DFT results

- rutile TiO2 supercell (8 formula units) containing 1 oxygen vacancy and 2 Al substituting for Ti, one stress-free SQS cell, Cm symmetry, axes of ideal rutile with a ≤ b, monodomain, T = 0 K, fixed strain: PBEsol (remark: the same calculation in r2SCAN+rVV10 missed its lab check; undoped rutile TiO2 comes out much too soft) secant permittivity along b between ±1 MV/cm 48.2, induced polarization along b at 1 MV/cm (stiffer sense) 4.13 μC/cm², b-axis energy storage density (ESD) at 1 MV/cm in the stiffer sense 2.05 J/cm³, b-axis polarization induced by a 1 MV/cm field of the softer polarity 4.24 μC/cm², energy storage density at 1 MV/cm along b, in the softer direction 2.12 J/cm³
- amorphous In-Ga mixed oxide with a molar In-to-Ga ratio of 2:1, In atom (with a share of the trapped electrons; neighbours O at 2.18, 2.18, 2.18 and 2.21 Å; nearest metal In at 2.82 Å; 1.88 Å from the defect) at an O vacancy holding one H (charge -1; as H on metal; the missing O was bonded to 2 In and 1 Ga; nearest metals In at 1.4 Å, In at 1.9 Å, Ga at 2.2 Å, In at 3.4 Å and In at 3.4 Å): LAK ΔSCF on r²SCAN geometries (remark: not checked against measurements; a learned potential made the glass; metals trap two of the electrons, and in HSE06 such forms are almost never as stable as charge +1; without the cell's charged background, about 0.2 eV higher per unit of positive charge) In 3d XPS binding energy shift vs. the mean over In atoms in the defect-free film -0.26 eV
- t-HfO2:Ca (P42/nmc) with 6.25% Ca on the cation sublattice and 3.12% charge-compensating V_O on the O sublattice, +2% biaxial strain relative to the polar phase's (001) plane, lowest-energy orientation for this phase, one Hf30Ca2O62 SQS cell: r²SCAN+rVV10 (remark: this method missed its lab check; the tetragonal cell is distorted, and is tetragonal only on average) ⟨ε^S⟩, static relative permittivity 31.0, strain-clamped static relative permittivity normal to the film, fourfold axis perpendicular to the film normal 37.6, lowest principal low-frequency permittivity at constant strain, electronic plus ionic 22.5, middle principal static relative permittivity at fixed strain 30.1, largest principal static relative permittivity ε^S 40.4
- tetragonal ZrO2 in P42/nmc with non-compensating O vacancies at 1.56% of the O sites, fully relaxed Zr32O63 supercell: HSE06 (remark: the same calculation in r2SCAN+rVV10 missed its lab check) ⟨ε^S⟩, static relative permittivity 51.6, lowest principal low-frequency permittivity at constant strain, electronic plus ionic 18.4, middle principal static relative permittivity at fixed strain 66.5, largest principal static relative permittivity ε^S 69.9